First-principles data

Compound & Symmetry & Method & Result \\
\hline
TlFeUSe$_3$ & Cmcm & r²SCAN+rVV10 & absolute value of the spin moment μ$_S$ at the Fe site (SOC included) 3.12 μB; absolute value of the spin moment μ$_S$ at the U site (SOC included) 2.06 μB; net spin magnetisation including spin-orbit coupling 1.10 μB per formula unit \\
UPuCl$_6$ & R$\bar{3}$ & r²SCAN+U & absolute value of the spin moment μ$_S$ at the U site (SOC included) 2.60 μB; absolute value of the spin moment μ$_S$ at the Pu site (SOC included) 4.59 μB; net spin magnetisation including spin-orbit coupling 7.75 μB per formula unit \\